Simulation summary

When a F-for-N substitution paired with a Fe-for-Ga substitution in hexagonal gallium mononitride (charge +2, spin 5/2, about Cs symmetry, nucleus: N with 1 Fe at 1.92 Å and 3 Ga at 1.95 to 1.97 Å, 1.92 Å from the atom with the most spin) is calculated with r2SCAN on HSE06 geometries, the quadrupolar coupling constant C_Q for nitrogen-14 is -0.69 MHz and the net spin within the atom's Voronoi cell is 0.217 electrons. We ran r2SCAN on HSE06 geometries on a S-for-N substitution paired with a Zn-for-Al substitution in wurtzite aluminium nitride in P6_3mc, No. 186 (charge +1, spin 1/2, about Cs symmetry, nucleus: N with 3 Al at 1.91 Å and 1 Zn at 2.14 Å, with the most spin) and found that its quadrupolar coupling constant C_Q for nitrogen-14 is 4.41 MHz and its net spin within the atom's Voronoi cell is 0.487 electrons. We ran HSE06 hybrid DFT on antisite N on the B sublattice paired with a missing B atom in hexagonal boron nitride (at the measured lattice, charge 0, spin 1/2, about Cs symmetry, nucleus: N with 3 B at 1.44 to 1.49 Å, 2.46 Å from the atom with the most spin) (remark: the sign means little, as η is near 1) and found that its quadrupolar coupling constant C_Q for nitrogen-14 is 0.23 MHz and its quadrupolar asymmetry parameter η_Q is 0.94.